DFT results

When MgThO3 in Pnma is calculated with DFT (r2SCAN), the volume is 12.3 Å³ per atom.
When orthorhombic KAg₃O₂ in Ibam is calculated with DFT (r2SCAN), the energy of formation is -0.51 eV per atom.